Simulation summary

When Be2CaN2 (space group P-3m1) is calculated with hybrid DFT (HSE06), the theoretical direct band gap is 4.25 eV, the volumetric mass density is 3.16 g/cm3 and the signed distance to the hull of all other phases (positive above) is 89 meV per atom.
When KNaB2H8 (space group R-3m) is calculated with hybrid DFT (HSE06), the theoretical direct band gap is 7.51 eV.
We ran r2SCAN+rVV10 on InRbSiS4 (space group I222) and found that its theoretical direct band gap is 3.30 eV.
We ran hybrid DFT (HSE06) on CdGeSiO5 (space group C2/c) and found that its theoretical direct band gap is 4.73 eV, its volumetric mass density is 5.62 g/cm3 and its signed distance to the hull of all other phases (positive above) is 24 meV per atom.
When Ti2MgCaN4 (space group R-3m) is calculated with hybrid DFT (HSE06), the theoretical direct band gap is 2.50 eV.
We ran hybrid DFT (HSE06) on W4Rb2O13 (space group Cmm2) and found that its theoretical direct band gap is 3.99 eV and its theoretical band gap in the presence of spin-orbit coupling is 3.46 eV.
We ran hybrid DFT (HSE06) on Sn2Br3Cl3 (space group R3) and found that its theoretical direct band gap is 2.49 eV.
When BaIn2Po4 (space group I422) is calculated with hybrid DFT (HSE06), the theoretical direct band gap is 1.42 eV.
When Hg3AgTe3I (space group Cm) is calculated with HSE06+D3, the theoretical direct band gap is 0.52 eV, the volumetric mass density is 7.53 g/cm3 and the signed distance to the hull of all other phases (positive above) is 28 meV per atom.
We ran hybrid DFT (HSE06) on Tl2MgC2O6 (space group R-3m) and found that its theoretical direct band gap is 4.48 eV, its volumetric mass density is 5.31 g/cm3 and its signed distance to the hull of all other phases (positive above) is 7 meV per atom.
We ran hybrid DFT (HSE06) on AuNaF4 (space group I4/mcm) and found that its theoretical direct band gap is 4.24 eV and its theoretical band gap in the presence of spin-orbit coupling is 4.22 eV.
We ran hybrid DFT (HSE06) on CuY2KO4 (space group P-3m1) and found that its theoretical direct band gap is 4.21 eV.
We ran hybrid DFT (HSE06) on MoKSbO6 (space group Ima2) and found that its theoretical direct band gap is 3.94 eV.
We ran hybrid DFT (HSE06) on BaGaH5 (space group P21212) and found that its theoretical direct band gap is 3.19 eV.
When ZnBe2N2 (space group I4/mmm) is calculated with hybrid DFT (HSE06), the theoretical direct band gap is 4.07 eV.
When SnMgNa2 (space group P6_3/mmc) is calculated with hybrid DFT (HSE06), the theoretical direct band gap is 0.54 eV and the theoretical band gap in the presence of spin-orbit coupling is 0.12 eV.